Task: estimate the G0W0+BSE result for CaSnF6 (P312, No. 149) (P = 16 GPa).
Answer: lowest direct exciton binding energy 2.030 eV, lowest dipole-allowed exciton energy 8.031 eV and n at 589 nm including e–h interaction 1.523